| compound | space group | system | theory | workfunction [eV] |
|---|---|---|---|---|
| orthorhombic Si2TcY | Cmcm | (150) face | r2SCAN | 4.21 |
| tetragonal AlNi5P | P4/mmm | (001) face, NM calculation | r2SCAN | 5.08 |
| cubic NbO3Ra | Pm-3m | (310) face | r2SCAN+rVV10 | 2.42 |
| rhombohedral NiPd | R-3m | (0001) face | r2SCAN | 4.78 |